Simulation summary

| Crystal | Space group | System | Functional | Remark | Result | observed |
|---|---|---|---|---|---|---|
| monoclinic MnCd2Bi3S6 | #12 | - | AM05 | not the ground state | magnetic moment 0.24 μB per atom | - |
| rhombohedral Ir3Sn4 | #166 | - | GGA-PBEsol | - | volume per atom 20.1 Å³ per atom | - |
| hexagonal YF3 | #194 | lattice fixed to that of PuF3 | HSE06+BSE | - | ground-state direct-exciton binding energy 1.850 eV; lowest dipole-allowed exciton energy 7.549 eV; BSE refractive index at 589 nm 1.656 | unstrained YF3 (Pnma): refractive index = 1.46 (at 2500 nm) |
| monoclinic In4NP2As | #6 | - | PET-OMAD-S (machine-learned potential) | without LO-TO splitting | top zone-centre optical mode 480 cm⁻¹ | - |